Computed values

At the HSE06 ΔSCF on r2SCAN+rVV10 geometries level, a surface O atom (bonded to H and Hf, and to C of the adsorbate; donating an H bond to O; 0.4 Å below the adsorbate-free surface's top heavy atom) beside intact adsorbed MeCHO on HfO₂ (amorphous, 6.7 surface OH per nm²) (areal coverage of 0.84 per square nanometer) (remark: its lab check passed, but had no case like this; one small patch, and a learned potential made the glass; a bond of the surface opens) shows an O 1s core ionization energy (relative to the vacuum level of the surface with no adsorbate, calibrated using one experimental peak) of 537.53 eV and a XPS chemical shift of O 1s from the substrate component of 3.18 eV.
At the a mean-field microkinetic model on RPBE//rev-vdW-DF2 (worse than guessing on published processes) level, thermal ALD of Ir on Ir(111) from IrCl3, then O2, then NH3 (doses: 10 Pa for 2 s then 100 Pa for 10 s then 100 Pa for 10 s, with 5 s purges) (remark: this model missed its lab check; etching; that may be false, as this functional puts deposition too far uphill; not yet steady; etching may be this functional's error) shows a net Ir atom uptake per ALD cycle at 100 °C of -0.15 atoms/nm².
At the rev-vdW-DF2 level, solid Ti(C9H13)(C5H5)Cl2 (C9H13 has SMILES CCCCc1ccc[cH-]1) (molecular crystal, space group Pna21, 4 formula units per primitive cell, hypothetical packing copied from the Zr analogue) shows a crystal density of 1.462 g/cm³, a min(a, b, c) of 6.528 angstrom, a lattice constant along the cell axis of intermediate length of 10.154 angstrom and a longest lattice parameter of 20.914 angstrom.
According to B3LYP-D4/C-PCM, the second transition state in the aqueous oxidation of the Si-H bond of Si(OSiH3)3-H (a cluster model of silicon's native oxide) by H2O2 with HCl (3 further explicit waters, etchant at 1 mol/L, its parts already together, multistep oxidation; at this point: H-O forms, Si-H breaks and O-O breaks) has a Si(central)–H(leaving) bond length of 1.553 angstrom and a magnitude of the imaginary vibrational frequency of 475 cm^-1.